crystal & space group & case & method & remark & shortest Ru-Ru distance (among the unstrained crystal's neighbours, at the highest stress) [Å] & longest Ru-Ru distance (among the unstrained crystal's neighbours, at the highest stress) [Å] \\
\hline
Ru & Fm-3m & in compression along [100], other stresses relaxed & r²SCAN & run without spin, though a magnetic state lies lower at the highest stress; past the first instability in r2SCAN & 2.59 & 2.85 \\